Formula	Space group	Case	Theory	Remark	Theoretical band gap [eV]	expt.
TaReS2Te2	P-6m2	-	HSEsol	-	0.0	-
SnSiO4	F-43m	1.5 GPa	GW (G0W0@LDA)	-	6.3	-
Ni2TaSi	P4mm	-	r2SCAN	-	0.0	-
GeSc4Te7	P-3m1	-	r2SCAN	-	0.6	-
WMo3Te8	Pmm2	strained +4.5% in shear between [010] and [001]	rev-vdW-DF2	-	0.7	-
LuScTaNbO8	P2	(010)-plane biaxial strain: +1.5%	LAK	-	4.2	-
Hf2SSe2Te	P3m1	at 2 GPa	rev-vdW-DF2	-	0.0	-
Cd2SeTe	R3m	+3% biaxial strain in the (0001) plane, other dimensions held	PBEsol	doubtful: the gap is so narrow that the bands may be crossed or inverted	0.1	-
AgCuBr2	P3m1	(0001)-plane biaxial strain: +1%	PBE	-	0.4	-
SiMoN2H4	Amm2	-	HSE06@PBE	-	2.6	-
Ca2Ta2O7	Fd-3m	-	revTPSS	-	2.4	-
zinc-blende InP	F-43m	-2.25% uniaxial strain along [110]	GW (G0W0@LDA)	-	1.2	unstrained InP (sphalerite, F-43m): band gap 1.35 eV (at Γ)